DFT results

Crystal & Case & Functional & Remark & Et − Ev (+4/+2), a-HfO2 [eV] \\
\hline
O vacancy decorated with 2 H atoms near the amorphous HfO2/amorphous Al2O3 interface & depth in a-Al2O3 = 0.1 Å, relative to interface 1 & HISS & one site in one model; the passivant doesn't stay bonded at the defect; includes a wider rearrangement of the stack; the same calculation in HSE06 missed its lab check & 3.76 \\